| compound | system | theory | remark | E_form in charge state q = 0, referenced to the as-built neutral configuration [eV] |
|---|---|---|---|---|
| a regular Si atom (as a self-trapping site) near the interface of SiO2 on Si(001) | 2.3 Å into the amorphous SiO2 from interface 2, at a site bonded to 4 O, Fermi level at the VBM of Si | r²SCAN | one site in one model; not checked against measurements | 0.00 |